Formula & Space group & Case & Functional & Remark & V_O hopping barrier E$_{mig}$ for the easiest percolating pathway [eV] \\
\hline
Fe$_{2}$O$_{3}$ & Pbca, no. 61 & ion: O, by: vacancy, directions: 1 & r²SCAN+U (on a learned potential's structures, which DFT didn't relax again where its forces were small, with any size correction from that potential's own relaxations) & here with no correction for the supercell's size & 0.65 \\
TiV$_{2}$O$_{6}$ & Cm, no. 8 & - & r²SCAN+U (on a learned potential's structures, which DFT didn't relax again where its forces were small, with any size correction from that potential's own relaxations) & - & 1.12 \\
Mg$_{3}$MoO$_{6}$ & R$\bar{3}$, no. 148 & ion: O, by: vacancy, directions: 1 & r²SCAN (on a learned potential's structures, which DFT didn't relax again where its forces were small, with any size correction from that potential's own relaxations) & here with no correction for the supercell's size & 1.25 \\
MgHfO$_{3}$ & R$\bar{3}$, no. 148 & ion: O, by: vacancy, directions: 1 & r²SCAN (on a learned potential's structures, which DFT didn't relax again where its forces were small, with any size correction from that potential's own relaxations) & - & 0.90 \\
columbite TiO$_{2}$ & - & - & r²SCAN+rVV10 (on a learned potential's structures, which DFT didn't relax again where its forces were small, with any size correction from that potential's own relaxations) & - & 1.15 \\
Bi5Ru2O12 & C2/m & - & r²SCAN (on a learned potential's structures, which DFT didn't relax again where its forces were small, with any size correction from that potential's own relaxations) & here with no correction for the supercell's size & 0.61 \\
Ti$_{2}$SnO$_{6}$ & I4$_{1}$/amd, no. 141 & ion: O, by: vacancy, directions: 1 & r²SCAN+U (on a learned potential's structures, which DFT didn't relax again where its forces were small, with any size correction from that potential's own relaxations) & here with no correction for the supercell's size & 0.18 \\